Computed values

With DFT (PBEsol), we obtain for Cu3MoTi4 (space group P4/mmm) a c13 of 120.0 GPa, a c33 of 179.3 GPa, a c44 of 50.27 GPa, a largest single-site spin moment (m_max) of 0.564 μB, a ν_VRH of 0.362 and a polycrystalline P-wave velocity of 5.498 km/s.

Calculations on MgCdZnS3 (space group P3m1) with DFT (PBEsol) yield a c13 of 44.76 GPa, a c33 of 113.3 GPa, a c44 of 16.99 GPa, a ν_VRH of 0.354, a polycrystalline P-wave velocity of 4.966 km/s and a polycrystalline shear wave velocity of 2.358 km/s.